Computed values

G0W0 from r2SCAN + r2SCAN relaxation energies gives interstitial Co in GaAl3P4 in P-43m (an ordered alloy) (remark: a lower state may be missing; less sure for a partly filled d or f shell; not converged with the cell's size; not checked against measurements) a trap level Et − Ev (−1/0) of 2.32 eV.
rev-vdW-DF2 on r2SCAN+rVV10 geometries predicts that the reaction Si-O + HBr → Si-Br + H-O of one molecule with one Si-O bond in B- and P-doped silica glass with B:P:Si = 3:2:14 (simulated as Si28B6P4O75) (at one 1.62 Å bond picked as typical, with the attacked Si bonded to 4 O, and the leaving O to 2 Si at an angle of 142° to the bond) (remark: the same calculation in r2SCAN+rVV10 missed its lab check on reaction energies; the glass is a bond-switching model; the attacked bond doesn't fully break) has a ΔrE relative to the infinitely separated molecule and glass, negative if exoergic of 1.34 eV.
ωB97M-V//r2SCAN+rVV10 gives the reaction Zr* + F* + CH4(g) → Zr(CH3)* + HF(g) at a top Zr atom (originally bonded to 6 F; already out on the surface, 6.4 Å from its lattice site) on fluorine-terminated m-ZrO2(-111) with a F surface density of 18.0 nm⁻² (in a rebuilt form of the surface, 1.33 nm² cell) (remark: not checked against measurements; includes a rearrangement of the surface; the surface has many rebuilt forms, and lower ones may exist; the surface is metastable, as it has a lower form) a ΔE of ligand uptake of 2.34 eV.
harmonic transition-state theory on optB88-vdW//rev-vdW-DF2 predicts that the reaction Mo((CH3)3CN)2(N(CH3)2)2* → Mo((CH3)3CN)2(CH3NCH2)(N(CH3)2)* + H* on Mo(110) precovered with 9.1 CO per nm² (1.75 nm² cell) (remark: the same calculation in rev-vdW-DF2 missed its lab check on clean surfaces' barriers; may be too fast, as any rise to the separated fragments isn't counted) has a 200 °C forward rate constant, log10(k/s⁻¹) of 10.2, a 300 °C forward rate constant, log10(k/s⁻¹) of 10.8 and a 400 °C forward rate constant, log10(k/s⁻¹) of 11.2.
LAK on r2SCAN geometries predicts that an O atom (bonded to 4 In; 3.52 Å from the defect) at interstitial H (charge +1; as a hydroxyl; nearest metals In at 2.5 Å, In at 2.7 Å, In at 2.7 Å, In at 2.8 Å and In at 2.9 Å) in amorphous indium gallium oxide with an atomic In:Ga ratio of 2:1 (remark: such values missed their lab check; a learned potential made the glass) has a ¹⁷O quadrupole coupling C_Q (eQV_zz/h) of -3.51 MHz.
r2SCAN+rVV10 gives MoO2Cl2 adsorbate on an InP(100)-(2×2) slab ending in P dimers that each hold one H atom (coverage 0.72 per nm², intact) (remark: not checked against measurements) a binding energy to the surface (negative if bound) of -1.12 eV.
HSE06 on r2SCAN geometries gives Zn2SnO4 (P4122) with Ti on 12.5% of the Zn sites (3.1×10²¹ cm⁻³) (periodic array of neutral dopants, site beside 6 O, at the undoped r2SCAN lattice, no spin-orbit coupling) (remark: not checked against measurements; one dopant per cell can't show mixed charge states) a no. of mobile electrons per dopant atom of 1.
ωB97M-V//r2SCAN+rVV10 predicts that the etch step (*C)2(*CH)CH + F2(g) → (*C)(*CH)CHF + *CF (F2 breaking the C-C back bond) on H-terminated diamond(100)-(2×1) with one H per dimer atom (1.01 nm² cell) (remark: not checked against measurements; other bonds change too) has a reaction energy from the separated reactants to the product of 0.68 eV.
r2SCAN+rVV10 gives a supported In_4 cluster on NH2- and NH-covered β-Si3N4(10-10) (4.5 and 4.5 per nm², respectively) (lowest flat-lying form) a minimum In–In distance within the cluster of 2.81 Å, a d_min to surface N of 2.33 Å, a qB(cluster) of 0.02 e, a net spin magnetization of the cluster by Hirshfeld partitioning of 0.0 Bohr magnetons and a binding energy of the cluster to the surface, relative to the free cluster in the same frozen geometry (positive if bound) of 2.12 eV.
r2SCAN+rVV10//rev-vdW-DF2 gives the reaction Al(hfac)(CH3)* → Al(hfac)* + CH3* on Rh(100) (hfac: hexafluoroacetylacetonate) (remark: this method puts whole depositions too far uphill) a ΔrE for separately adsorbed species of 0.36 eV.
rev-vdW-DF2 predicts that BF3/Ti(0001), clean surface (coverage 0.84 per nm², intact) (remark: the program warned about an electronic state; at best metastable, as a reacted form is lower in r2SCAN+rVV10) has a shortest bond length between an B atom of the adsorbate and an Ti atom of the surface of 2.40 Å.
LAK ΔSCF on r2SCAN geometries gives an O atom (neighbours Ga at 1.84 Å (which has 4 O), Zn at 1.90 Å (4 O), Zn at 1.96 Å (4 O); 3.99 Å from the defect) at an O vacancy holding two H (charge 0; as two H on metals; the missing O was bonded to 4 Zn; nearest metals Zn at 1.6 Å, Zn at 2.1 Å, Zn at 2.1 Å, Zn at 2.7 Å and Zn at 3.5 Å) in amorphous Ga-Zn oxide (Ga:Zn = 1:5) (remark: not checked against measurements; a learned potential made the glass; includes a lasting rearrangement of the glass) a ΔBE(O 1s) relative to the O mean in the defect-free film of 0.12 eV.
r2SCAN+rVV10//rev-vdW-DF2 predicts that the surface reaction SiH2Cl2* → SiH2Cl* + Cl* over PtSi(011), Si-terminated, axes b < a < c, with a preadsorbed F density of 5.1 per nm² (1.58 nm² cell) (remark: the same calculation in rev-vdW-DF2 missed its lab check on clean surfaces' barriers) has an activation energy (Ea) relative to the adsorbed reactant state of 1.80 eV and an energy of the activated complex relative to the reactant in the gas phase of 1.38 eV.
r2SCAN meta-GGA gives a freestanding 0.44-nm-diameter nanowire oriented along the [10-10] direction of Pt2Al3 in P-3m1, trigonal (7 atoms per repeat, as Al4Pt3) a fraction of bulk bonds broken in the ideal cut (bond cutoff 3.09 Å) of 57 % and a ratio of undercoordinated to total atoms Nuc/N_tot for the ideal bulk truncation of 100 %.
HSE06 + one-dimensional multiphonon theory predicts that Ga on Mg's site in MgO in Fm-3m (net spin 0 μB at charge +1 and 1 μB at charge 0) (remark: one charge is never the lowest (negative U); from an extrapolated curve; near or past the s-wave limit, so it only shows fast capture; such values missed their lab check badly, and real capture can be far faster) has a direct NMP electron capture cross section, 300 K, charge state +1 of 9.8e-14 cm², a direct NMP electron capture cross section, 150 K, charge state +1 of 1.1e-13 cm², a direct NMP electron capture cross section, 450 K, charge state +1 of 1.3e-13 cm², an electron capture coefficient Cn at 300 K by direct multiphonon capture, initial charge state +1 of 1.9e-06 cm³/s and an apparent activation energy for thermally activated electron capture, from σn(T) near 300 K, capture at charge +1 of 0.01 eV.
rev-vdW-DF2 predicts that the band of the torsion of SH bonded to Ge (one mode per cell) at the reacting site after the step S-H* + SiMe3(NMe2) → S-SiMe3* + HNMe2 on SH/H-terminated Ge(100)-(2×1) (one of each per dimer, all SH on the same side of the dimer row) (1.3 nm² cell) (remark: not checked against measurements; the product may have lower forms) has an IR band intensity per simulation cell (electric field along the surface normal) of 1.4 km/mol.
HISS predicts that interstitial-type O defect near the boundary of non-crystalline HfO2 on non-crystalline InGa3Zn2O8 (2.5 Å into the amorphous HfO2 from interface 1, bonded to 2 Hf + 1 O at charge +2, bonded to 3 Hf + 1 Zn at charge -2) (remark: one site in one model; the defect moves or rebonds away from this site; the same calculation in HSE06 missed its lab check) has an effective correlation energy U_eff at charge state 0 of 1.99 eV.
LAK on r2SCAN geometries gives an O atom (bonded to 3 In and 1 Ga; 3.06 Å from the defect) at interstitial H (charge +1; as a hydroxyl; nearest metals Ga at 2.4 Å, Zn at 2.6 Å, Zn at 2.7 Å, In at 2.7 Å and Ga at 3.0 Å) in non-crystalline In–Ga–Zn oxide with [In]:[Ga]:[Zn] = 2:1:3 (remark: such values missed their lab check; a learned potential made the glass) a ¹⁷O quadrupole coupling C_Q (eQV_zz/h) of 3.28 MHz.
DD-r2SCAN gives interstitial Fe in zinc-blende GaAs in F-43m (net spin 4 μB at charge +2 and 3 μB at charge +1, in a metastable form at charge +1) a ΔQ (+2/+1) of 2.30 amu^½ Å and a maximum ionic displacement between the +2 and +1 charge states of 0.16 Å.
ωB97M-V//r2SCAN+rVV10 gives the reaction Sn(NMe2)4 → Sn(NMe2)3* + NMe2* (dissociative adsorption) on bare α-quartz SiO2(0001), closed by siloxane bridges (1.44 nm² cell) (remark: r2SCAN+rVV10 missed its lab check on barriers; another bond may react more easily; may be largely strain) a reverse barrier height Eb,rev of 0.03 eV.
harmonic transition-state theory on r2SCAN+rVV10//rev-vdW-DF2 predicts that MoO(OH)Cl2* → MoOCl2* + OH* on the Mo/Si-terminated tetragonal MoSi2(110) surface (remark: the same calculation in rev-vdW-DF2 missed its lab check on barriers) has a 200 °C forward rate constant, log10(k/s⁻¹) of 4.8, a 300 °C forward rate constant, log10(k/s⁻¹) of 6.1, a 400 °C forward rate constant, log10(k/s⁻¹) of 7.0 and a log10 of the site-normalized backward rate constant in s⁻¹ at unit coverages, 300 °C of 6.8.
harmonic transition-state theory on RPBE//rev-vdW-DF2 gives the reaction AlCl3* → AlCl2* + Cl* on Al/Co-terminated CoAl(110) precovered with 3.3 CH2CHCH2 per nm² (0.91 nm² cell) (remark: the barrier may be too high, as the path starts above the reactants' lowest state; the saddle has no imaginary mode on a rigid slab; the layer rearranges into a higher form than its reference, and a lower one may exist; may be too fast, as any rise to the separated fragments isn't counted) a 200 °C forward rate constant, log10(k/s⁻¹) of 5.2, a 300 °C forward rate constant, log10(k/s⁻¹) of 6.5, a 400 °C forward rate constant, log10(k/s⁻¹) of 7.4 and a log10 of the reactive sticking coefficient at 300 °C, neglecting site blocking by the layer of -5.6.
DD-PBE0 on HSE06 geometries predicts that the B(Si)–C(N) complex in sinoite (Si2N2O) (charge -1, spin 1/2, about C1 symmetry) has an integrated spin density summed over all B sites of 0.00 electrons, an integrated spin density summed over all C sites of 0.80 electrons, an integrated spin density summed over all N sites of 0.07 electrons, an integrated spin density summed over all O sites of 0.07 electrons and an integrated spin density summed over all Si sites of 0.06 electrons.
r2SCAN+rVV10 predicts that P in Cmce, orthorhombic (black-phosphorus-type structure, axes a < c < b, in tension along [100], other stresses relaxed) (remark: past the first instability in r2SCAN+rVV10) has a shortest P–P bond length at peak stress among bonds present in the unstrained crystal of 2.2 Å and a length of the longest original P–P bond at the stress maximum of 2.43 Å.
rev-vdW-DF2 gives an ordered monolayer of the amine C18H39N (R-NH2 → RNH2*, R = octadecyl) on clean NiAl(110) surface (4.33 molecules per nm², 1 per cell) a number of gauche defects in the chains of 0 per cell, a mean number of surface anchoring bonds of 1 per molecule and a bond length between the molecule's anchoring N atom and the substrate Al of 2.13 Å.
r2SCAN on HSE06 geometries predicts that Os(Hf) in m-HfO2 (charge +3, spin 1/2, about C1 symmetry, nucleus: O with 1 Os at 1.95 Å and 3 Hf at 2.23 to 2.37 Å, 1.95 Å from the atom with the most spin) has a ¹⁷O quadrupolar coupling constant CQ of -6.04 MHz and a site spin magnetisation (Voronoi-cell integration) of 0.047 electrons.
RPBE ΔSCF on r2SCAN+rVV10 geometries predicts that a Co atom (bonded to 3 C and H, and to N of the surface) of intact adsorbed CoCp(CO)2 on clean TiN(100) (coverage 0.86 per nm²) (remark: its lab check passed, but had no case like this; partly dissociated, with a bond stretched by over 18%; its calibration, in a metal, may not carry over; less sure for a transition metal in a compound) has a BE(Co 2p3/2) relative to the Fermi edge with single-line experimental calibration of 779.28 eV.
HSE06 on r2SCAN geometries predicts that cubic BN (F-43m) doped with Se on 1.56% of the N sites (1.3×10²¹ cm⁻³) (periodic array of neutral dopants, at the undoped r2SCAN lattice, no spin-orbit coupling) (remark: not checked against measurements) has a no. of mobile electrons per dopant atom of 1 and a theoretical bandgap of the undoped material of 5.786 eV.
r2SCAN meta-GGA gives I migration by the interstitial mechanism in RhAl in Pm-3m (at the highest saddle for diffusion in three dimensions, I next to 3 Al and 6 Rh, host Al displaced off the lattice sites) a lower vibrational energy ħω of I perpendicular to the migration path (host atoms fixed) of 30 meV and an energy ħω of the higher of the two I modes transverse to the diffusion path (frozen lattice) of 32 meV.
DFT (PBEsol) predicts that the band of the O-H stretch of weakly hydrogen-bonded OH bonded to three La (the lower in wavenumber of 2 such; one mode per cell) at the reacting site after the step O-H* + HfCl4 → O-HfCl3* + HCl on hydroxylated hexagonal La2O3(0001) surface with 10.0 OH/nm² (1.2 nm² cell) (remark: not checked against measurements; one of several forms of this termination; the product may have lower forms; rough, from few k-points) has a sum of the two in-plane components of the infrared intensity per cell of 280 km/mol.
r2SCAN+rVV10 gives the removal of one surface atom as SiI(g) on I/Si(100), coverage 6.8 I nm⁻², adsorbed on the clean p(2×2) buckled-dimer reconstruction (1.18 nm² cell) (remark: not checked against measurements; an upper bound) a lowest-energy removal cost among the sites examined, any ligands taken off the surface of 5.55 eV.
r2SCAN+rVV10 gives EtOH adsorbed on fluorinated anatase TiO2(001), with 4.7 terminal F per nm² (coverage 0.78 per nm², intact) (remark: not checked against measurements; the real surface's reconstruction is left out) a binding energy to the surface (negative if bound) of -1.34 eV.